First-principles data

clean monoclinic ZrO2(-111) surface, Cl atom (bonded to 2 Zr of the surface) of reacted SiMeCl3 (split into CH3Cl2Si (on O and Zr) and Cl (on Zr)), adsorbate coverage of 0.75 per nm²
functional: r²SCAN+rVV10
remark: other products may be lower
minimum Cl–Zr bond distance to the substrate: 2.64 Å
longest Cl–Zr(surf) bond length: 2.93 Å
height along the surface normal, measured from the adsorbate-free slab's topmost heavy atom: 0.9 Å